OFR2 run on Sc2HfAg (space group P4/mmm) finished: E_form = -0.11 eV/atom
r²SCAN run on MgZr3 (space group P-6m2) finished: E_form = 0.05 eV/atom
optB86b-vdW run on Ba3Mg2As4 (space group C2/m) (remark: doubtful: it includes the strain energy of another functional's geometry) finished: E_form = -1.05 eV/atom
r²SCAN run on V2Pd2C (space group R-3m) finished: E_form = -0.45 eV/atom
LDA run on Sr3LaY3O9 (space group R3) finished: E_form = -3.55 eV/atom
LDA run on TiMoS4 (space group R3m) finished: E_form = -1.24 eV/atom
LDA run on Ga2B5N6P (space group R3m) finished: E_form = -0.77 eV/atom
HSE06 run on TaMo5 (space group Cmmm) finished: E_form = -0.09 eV/atom